DFT results

formula  space group  functional  remark  theoretical band gap [eV]
NaNdTi2O6  Pmc21  HSE06  4f levels left out  4.23